Crystal, System, Theory, Shortest C–Cl bond distance [Å], Longest bonded C–Cl distance [Å], C–O separation [Å]
gaseous CCl3O, name: trichloromethoxy radical, ωB97X-D3(BJ), 1.769, 1.789, 1.323